First-principles data

Crystal; Space group; System; Functional; Result
Au2Pd3Ti3; P4/mmm, No. 123; -; r²SCAN; ΔEf -0.57 eV/atom
MnAu3Te4; P-43m; -; r²SCAN+rVV10; electronic DOS at the Fermi energy 0.43 per eV per atom
HfI2Br2; P2/c; -; r²SCAN+rVV10; "size of the I NMR quadrupolar coupling CQ 459 MHz; highest I NQR frequency 134 MHz; Vzz(Br) 11.4 ×10²¹ V/m²; Br quadrupolar asymmetry parameter ηQ 0.43; size of the Br NMR quadrupolar coupling CQ 84.8 MHz; highest Br NQR frequency 43.7 MHz"
Ru6Ti5As; Immm, No. 71; 99Ru Mössbauer spectroscopy; r²SCAN; mean isomer shift δ with respect to metallic ruthenium -0.16 mm/s